DFT results

SnO₂ (stannic oxide) in P3₂21, trigonal by HSE03 => theoretical band gap 3.15 eV; vs experiment: SnO2 (phase not stated): band gap 3.5 eV (approximate value, undoped n-type)
In₄NPSb₂ in R3m, rhombohedral, under 1 GPa by DFT-PBEsol => lattice constant a 4.166 Å, lattice constant c 42.31 Å, density 5.857 g/cm³, mean distance to the nearest neighbour 2.487 Å
MgTlH3 in Pm-3m by DFT-PBE => bulk modulus 39 GPa
HfZrMo₄N₆ in P3m1, trigonal by PET-OMat-S (machine-learned potential) => shear modulus (Hill average) 176.8 GPa, Young's modulus (Hill average) 440.3 GPa, elastic constant C11 438.1 GPa, elastic constant C12 144.2 GPa, elastic constant C13 217.4 GPa, elastic constant C33 637.0 GPa